When intermetallic Mo2Co5NiAl4 (I4/mmm) is calculated with PBEsol, the density is 7.718 g/cm³, the mean distance to the nearest neighbour is 2.454 Å, the lattice constant a is 3.856 Å, the lattice constant c is 18.91 Å, the mean distance from Ni to its 13 nearest neighbours is 2.577 Å and the mean distance from Co to its 13 nearest neighbours is 2.607 Å.
We ran r2SCAN on GaPbO3 (gallium lead oxide) (P-31m) and found that its density is 6.798 g/cm³, its mean distance to the nearest neighbour is 1.997 Å, its lattice constant a is 5.201 Å, its lattice constant c is 6.777 Å and its mean distance from the Ga site to its 6 nearest neighbours is 1.973 Å.